Simulation summary

crystal & symmetry & functional & remark & mixing energy relative to AlSiTe and AlSiSe in the R$\bar{3}$m structure [meV/atom] \\
\hline
Al4Si4TeSe3 & Pm & LDA & doubtful: it includes the strain energy of another functional's geometry & 4.045 \\